When the (100) facet of VRuNiGa [I-4m2, No. 119] (3.8-Å-thick slab) is calculated with r2SCAN, the work function is 4.70 eV.
When the (11-20) surface of NiCu2Al [R3m] (3.9 Å film) is calculated with HSE06, the work function is 4.35 eV.
When the (010) facet of Ca6AgGa5 [Cmmm, No. 65] (15.3-Å-thick slab) is calculated with HSE06 (remark: doubtful: the cells may differ in a second way, such as a distortion that only some of them made, so their differences needn't come from the stated change), the work function is 3.19 eV.
We ran PBEsol on a (10-10)-oriented slab of ScAuSn (ca. 8 Å thick, in the ordered crystal's own setting, outermost Au sites occupied by Ag) and found that its work function is 4.45 eV.
We ran r2SCAN on the (111) surface of PtGe2 [Fm-3m] (10.4 Å film) and found that its work function is 4.47 eV.
When the (110) facet of TaMo2 [P4/mmm, No. 123] (4.5-Å-thick slab) is calculated with PBEsol, the work function is 4.55 eV.
We ran r2SCAN on the (100) facet of TaIr5 [Cmmm, No. 65] (7.7-Å-thick slab) and found that its work function is 5.12 eV.
We ran PBEsol on the (001) facet of In2Sn [C2/m, No. 12] (19.5-Å-thick slab) and found that its work function is 4.05 eV.
When the (0001) facet of Rh [R-3m, No. 166] (13.1-Å-thick slab) is calculated with r2SCAN, the work function is 5.08 eV. Measurements on Rh (Fm-3m) find a work function of 4.98 eV (thermionic).
When a neutral S-on-Sn antisite in a sheet of NbSn2S6 (27-atom cell) is calculated with vdW-DF3-opt1 (remark: doubtful), the work function is 5.74 eV.
We ran HSE06 on the (11-20) facet of Hf2GaN [R3m, No. 160] (4.8-Å-thick slab) and found that its work function is 3.54 eV.
We ran WC on the (001) surface of Y2Al3Si2 [C2/m] (19.3 Å film) and found that its work function is 3.77 eV.
When the (101) facet of Sc3Ir2Sn [P4/mmm, No. 123] (9.0-Å-thick slab) is calculated with HISS+SOC, the work function is 3.29 eV.
When the (100) facet of Ta2PtPd4 [C2/m, No. 12] (13.3-Å-thick slab) is calculated with PBEsol, the work function is 4.57 eV.
We ran LDA on the (110) facet of Mg13Mn [C2/m, No. 12] (14.2-Å-thick slab) (remark: not the ground state) and found that its work function is 3.17 eV.
We ran PBEsol on a sheet of Pt3TaTeSe7 (remark: doubtful) and found that its work function is 4.61 eV.